According to DD-PBE0 on HSE06 geometries, a defect pair of a vacant oxygen site and a gallium-on-zirconium substitution in m-zirconium dioxide (charge -2, spin 1/2, on the O site with 3 Zr at a mean 2.09 Å, about C1 symmetry, nucleus: Zr with 7 O at 2.05 to 2.28 Å, 3.38 Å from the atom with the most spin) (remark: not checked against measurements) has a ⁹¹Zr quadrupole coupling constant CQ of -23.9 MHz.